Calculated properties

[r2SCAN] gamma-TiAl (space group P4/mmm, tetragonal), +3% biaxial strain in the (001) plane, other dimensions held: bulk resistivity at room temperature = 20.4 μΩ·cm [experiment: unstrained TiAl (phase not stated): resistivity 48.5 μΩ cm (fused sample)]
[PBEsol] ZrNbMo2 (space group Fm-3m, cubic): bulk resistivity at room temperature = 10.7 μΩ·cm
[PBEsol] HfTi2NbN4 (space group P-6m2, hexagonal), on the lattice of HfZr2NbN4: bulk resistivity at room temperature = 69.1 μΩ·cm
[PBEsol] φ-AgIn2, at 1 GPa: bulk resistivity at room temperature = 9.6 μΩ·cm